DFT results

Compound	Symmetry	Functional	Mean Fermi velocity [10⁵ m/s]
tantalum trialuminide (TaAl$_{3}$)	P4/mmm, No. 123	r2SCAN	6.573